Computed values

compound	system	functional	remark	⟨ICOHP⟩ of I–Rh bonds, added I bound to 4 Rh [eV]	ICOBI bond index of the I–Rh bonds, averaged over added I with Rh coordination number 4
Rh(100) surface carrying 7.0 adsorbed iodine atoms per nm², with no termination before adsorption	simulation cell with a 1.15 nm² cross-section parallel to the surface	r2SCAN+rVV10	from a provisional projection; its electronic state is in doubt; r2SCAN+rVV10's magnetism here may be an artefact	-1.51	0.23